Simulation summary

[HSE06] cubic ordered Mg0.25Zn0.75Se in No. 215, Ga_Mg, an ordered alloy: distance from the Ga atom to its nearest neighbour, Se (charge +1) = 2.43 Å, displacement of the Ga atom from the lattice site (charge +1) = 0.00 Å